DFT results

According to DFT (r2SCAN), GaIrTiMg in F-43m, cubic has a calculated Eg (with SOC) of 0.00 eV.
At the r2SCAN+rVV10 shifted to the HSE06 gap level, Ba3Sb4O in P21/c shows a refractive index for 589 nm light polarised parallel to the b-axis of 3.38, an index of refraction for 589 nm light polarized perpendicular to the bc-plane of 3.80 and a refractive index along the c axis at 589 nm of 3.76.
At the r2SCAN+rVV10 level, KYCuS3 in P21/m shows a K 3p orbital occupancy per atom of 6.0, an EF-referenced center of mass of the occupied K 3p partial DOS of -12.94 eV, an Y 4d orbital occupancy per atom of 1.8, a Cu 3d orbital occupancy per atom of 9.5, an EF-referenced center of mass of the occupied Cu 3d partial DOS of -2.62 eV and a S 3p orbital occupancy per atom of 4.9.
At the r2SCAN+U+rVV10 level, Mn2NiCl6 in C2/m, monoclinic shows a Vzz(Ni) of -0.92 ×10²¹ V/m², a Ni-site field-gradient asymmetry parameter of 0.06, an unsigned quadrupole coupling constant (QCC) of Ni of 3.60 MHz, a highest-frequency Ni NQR line of 1.80 MHz, a Vzz(Mn) of 0.90 ×10²¹ V/m² and a Mn-site field-gradient asymmetry parameter of 0.39.